Formula & Symmetry & Case & Theory & Remark & Surface energy σ [J m⁻²] & measured \\
\hline
Mg2Sc6N & Fm-3m & (111) surface, 20.9 Å film & HSE06 hybrid DFT & doubtful: it includes the strain energy of another functional's geometry & 1.25 & - \\
Th2Pd2In & P4/mbm & (1 0 0) facet, 11.7 Å film & HSE03 & doubtful: it includes the strain energy of another functional's geometry & 1.53 & - \\
Au2Sn3 & R-3c & (10-11) facet, 8.8 Å film & HSEsol+SOC & doubtful: it includes the strain energy of another functional's geometry & 0.57 & - \\
LaZrSi & P4/nmm & (1 0 0) facet, 8.5 Å film & GGA-PBEsol & - & 1.32 & - \\
CePtSi & I41md & (1 0 0) facet, 4.1 Å film & r2SCAN meta-GGA & - & 1.54 & - \\
ferropseudobrookite (FeTi2O5) & - & (0 0 1) facet, 15.0 Å film & HSE06 hybrid DFT & - & 1.10 & - \\
Pt5Cu4 & I4/mmm & (1 1 0) facet, 11.4 Å film & GGA-PBEsol & - & 2.06 & - \\
WN2 & P6422 & (10-11) surface, 15.8 Å film & r2SCAN+D3(BJ) & - & 1.81 & - \\
AlAs & - & (1 1 0) facet, 8.0 Å film & TPSS & - & 0.73 & - \\
Sr2MgZn & P4/mmm & (1 1 0) facet, 11.0 Å film & DFT-LDA & doubtful: it includes the strain energy of another functional's geometry & 0.58 & - \\
Ag3CuAl3 & I4mm & (1 1 0) facet, 6.3 Å film & vdW-DF-cx & doubtful: it includes the strain energy of another functional's geometry & 1.29 & - \\
YCuPb & P63mc & (10-10) surface, 11.8 Å film & r2SCAN meta-GGA & - & 1.41 & - \\
Ag2CuIn4 & C2/m & (1 1 0) facet, 8.1 Å film & HSE06 hybrid DFT & doubtful: it includes the strain energy of another functional's geometry & 0.74 & - \\
HgZnTe2 & Pna21 & (1 0 0) facet, 3.8 Å film & vdW-DF-C09 & doubtful: it includes the strain energy of another functional's geometry & 0.35 & - \\
La3Ni4Si2 & C2/m & (0 1 0) facet, 6.0 Å film & GGA-PBEsol & - & 1.50 & - \\
Sc2SbBi & Pbcm & (1 0 0) facet, 8.3 Å film & r2SCAN meta-GGA & - & 0.92 & - \\
CsAuSe3 & C2/c & (0 0 1) facet, 10.6 Å film & DFT-LDA & doubtful: it includes the strain energy of another functional's geometry & 0.23 & - \\
FeAl3 & P42/mnm & (0 0 1) facet, 9.4 Å film & PET-OMat-S (machine-learned potential) & - & 2.05 & - \\
CsAlCl4 & Pnma & (1 0 0) facet, 11.6 Å film & DFT-LDA & doubtful: it includes the strain energy of another functional's geometry & 0.15 & - \\
Cu3Al & P3m1 & (11-20) surface, 4.0 Å film & HISS & doubtful: it includes the strain energy of another functional's geometry & 1.46 & - \\
Ta2Ni3 & P4/nmm & (110) surface, 6.6 Å film & r2SCAN+rVV10 & - & 2.71 & - \\
Ga2GeSe & I-42d & (110) surface, 8.1 Å film & r2SCAN meta-GGA & - & 0.63 & - \\
PdAg3 & Pmmn & (1 0 0) facet, 9.3 Å film & r2SCAN+SOC & - & 1.05 & - \\
MgPdGa & P-62m & (10-10) facet, 8.5 Å film & r2SCAN+SOC & doubtful: it includes the strain energy of another functional's geometry & 1.13 & - \\
InAl2Sb3 & Cc & (0 1 0) facet, 20.0 Å film & r2SCAN meta-GGA & - & 0.56 & - \\
δ-Cr & - & (1 1 1) facet, 5.5 Å film & MEAM (force field) & - & 2.15 & Cr (bcc, Im-3m): mean surface energy = 2.2 J/m² \\
Fr4HfTe4 & I-42m & (1 1 0) facet, 16.4 Å film & MS0 & doubtful: it includes the strain energy of another functional's geometry & 0.18 & - \\
Ba2Pt4InSn & P-3m1 & (10-10) facet, 12.0 Å film & HSE12 & doubtful: it includes the strain energy of another functional's geometry & 1.15 & - \\
NaBC & P63/mmc & (11-20) surface, 7.0 Å film & optB88-vdW & doubtful: it includes the strain energy of another functional's geometry & 1.73 & - \\
InAl3As2Sb2 & P3m1 & (11-20) facet, 8.5 Å film & HSE03 & doubtful: it includes the strain energy of another functional's geometry & 0.42 & - \\
BaAuO2 & P63/mmc & (11-20) facet, 10.5 Å film & GGA-PBEsol & - & 0.39 & - \\
SrAu2AgZn2 & P-3m1 & (11-20) facet, 6.7 Å film & r2SCAN+D4 & - & 1.01 & - \\